AlF3 (Cmcm), S-for-F substitution, 16h site at (0.18, 0.11, 0.53) | r²SCAN with HSE06 band edges (remark: further charges may be stable) | (2+/3+) charge transition level above the VBM: 1.23 eV
Sr5Nb4O15 (P-3c1), hole-type charge carriers | HSE06 + SOC (remark: The holes are so heavy that they may hop rather than move in bands, which the calculation assumes) | Seebeck coefficient S at T = 300 K and doping concentration 1e+18 cm⁻³: 780 μV/K | Seebeck coefficient S at T = 300 K and doping concentration 1e+19 cm⁻³: 581 μV/K | Seebeck coefficient S at T = 300 K and doping concentration 1e+20 cm⁻³: 383 μV/K | Seebeck coefficient S at T = 300 K and doping concentration 1e+21 cm⁻³: 183 μV/K
CaP2 (P21/c) | r²SCAN + SOC (remark: The undoped crystal's own electrons and holes change the coefficient by 10 μV/K or more up to 10¹⁸ per cm³ at 900 K, and the second set's often at heavier doping and lower temperature too. Those values hang on the gap, and on giving electrons and holes the same relaxation time. r2SCAN usually makes a gap too narrow. HSE06 gives these bands a gap of 1.52 eV) | largest principal value of the undoped σ/τ tensor at 600 K: 0.00028 ×10¹⁸ per Ω m s | largest principal value of the undoped σ/τ tensor at 900 K: 0.016 ×10¹⁸ per Ω m s | σ2/τ (undoped, 600 K): 0.00015 ×10¹⁸ per Ω m s | σ2/τ (undoped, 900 K): 0.0085 ×10¹⁸ per Ω m s | electrical conductivity divided by relaxation time (undoped, third-best conducting axis, 600 K): 0.00010 ×10¹⁸ per Ω m s | electrical conductivity divided by relaxation time (undoped, third-best conducting axis, 900 K): 0.0068 ×10¹⁸ per Ω m s
Sr2IrZn3Ge4 (P-4m2), Mössbauer hyperfine parameters of 193Ir | DFT (r2SCAN) | quadrupolar splitting for Ir: -0.80 mm/s | zz component of the Ir electric-field-gradient tensor in its principal axis system: -5.19 ×10²¹ V/m² | asymmetry parameter of the electric field gradient at Ir: 0.00
PtCu2Al6 (Immm) | DFT (r2SCAN) | zz component of the Pt electric-field-gradient tensor in its principal axis system: 4.55 ×10²¹ V/m² | asymmetry parameter of the electric field gradient at Pt: 0.13
LiTl2IrCl6 (P-3m1), Mössbauer hyperfine parameters of 193Ir | r²SCAN+rVV10 | quadrupolar splitting for Ir: 0.18 mm/s | zz component of the Ir electric-field-gradient tensor in its principal axis system: 1.18 ×10²¹ V/m² | asymmetry parameter of the electric field gradient at Ir: 0.00
Bi6Cu3S10I (Pnma), structure from r2SCAN relaxation | G₀W₀@r²SCAN | theoretical band gap: 1.28 eV
SrF (P4/nmm) | r²SCAN+rVV10 | DOS(EF): 0.21 per eV per atom
junction between InxAl1−xSb (x = 0.0625) and In0.0625Al0.1875Ga0.75As0.25Sb0.75, coherently strained to (001)-oriented GaSb | HSE06 + SOC | CBO (second layer relative to the first layer): -0.555 eV | theoretical energy gap of the second layer: 0.613 eV
PtAuSbO6 (C2/c) | DFT (r2SCAN) | hole effective mass along b: 1.6 m_0 | hole eff. mass (6° from ab-plane normal): 2.1 m_0 | hole mass 6° off the a-axis: 3.0 m_0
MgCuP (Pnma), interstitial Mg, in the growth that favours it most | r²SCAN with HSE06 band edges (remark: further charges may be stable) | energy of formation for net charge +2 with the electron chemical potential at the VBM: 2.71 eV | energy of formation for net charge +1 with the electron chemical potential at the VBM: 3.16 eV | energy of formation for net charge 0 with the electron chemical potential at the VBM: 3.65 eV
ZrMnSb2 (P-3m1) | r²SCAN + SOC | orbital contribution to the Zr magnetic moment with spins oriented along the c axis: -0.019 μB | orbital contribution to the Mn magnetic moment with spins oriented along the c axis: 0.023 μB | orbital contribution to the Sb magnetic moment with spins oriented along the c axis: 0.007 μB | orbital magnetic moment of zirconium with spins along the a axis: -0.012 μB | orbital magnetic moment of manganese with spins along the a axis: 0.036 μB | orbital magnetic moment of antimony with spins along the a axis: 0.009 μB